We ran LDA on Mo2HfSe8 (P-3m1) and found that its calculated minimum direct band gap is 0.404 eV.
When AlRh6Zr (P4/mmm) is calculated with SevenNet-0 (machine-learned potential), the elastic stiffness constant C44 is 63.29 GPa, the Voigt-Reuss-Hill Poisson ratio ν_VRH is 0.401, the aggregate compressional wave velocity VP is 4.963 km/s, the transverse acoustic velocity vT in polycrystalline form is 2.021 km/s and the Debye characteristic temperature from elastic data is 276.6 K.